We ran r2SCAN on the (110) surface of Ni2AgCu5 (Pmm2) (10.4 Å film) and found that its D(E) averaged from about 0.2 eV below to about 0.2 eV above E_F is 0.541 states/eV per atom.
We ran DSH on Sc2ZnO4 (Fd-3m) and found that its theoretical widest gap in the density of states around E_F is 6.300 eV and its theoretical gap between the highest occupied and lowest unoccupied levels is 6.300 eV.
When the (100) surface of CdSn4Te5 (I4) (9.8 Å film) is calculated with HISS (remark: doubtful: this k-mesh is coarse for a metal), the valence band maximum below the vacuum level is 4.43 eV.
When GaPd2Pt3 (C2/m) is calculated with PBEsol, the D(E) averaged from about 0.4 eV below to about 0.4 eV above E_F is 0.930 states/eV per atom, the Voigt–Reuss–Hill shear modulus is 59.53 GPa, the E_Hill is 164.5 GPa, the Poisson's ratio (Voigt–Reuss–Hill average) is 0.381, the polycrystalline P-wave velocity is 4.359 km s⁻¹ and the polycrystalline shear wave velocity is 1.909 km s⁻¹.
We ran HISS on lead cobalt tungstate (C2/m) (remark: not the ground state) and found that its theoretical widest gap in the density of states around E_F is 3.374 eV, its theoretical gap between the highest occupied and lowest unoccupied levels is 3.374 eV and its maximum atom-resolved spin moment is 2.733 μ_B.
When the α-O4TeV (001) surface (P2_1/c) (6.0-Å-thick slab) is calculated with optPBE-vdW (remark: doubtful: it includes the strain energy of another functional's geometry), the surface energy is 0.58 J/m².
When TaTiW (P3m1) is calculated with r2SCAN+rVV10, the D(E) averaged from about 0.4 eV below to about 0.4 eV above E_F is 1.052 states/eV per atom.
We ran r2SCAN+SOC on a slab cut parallel to the (0001) plane of AuPt2 (parent-cubic {111} orientation, thickness of about 14 Å, with replacement of the outermost platinum by palladium) and found that its electron work function is 5.20 eV.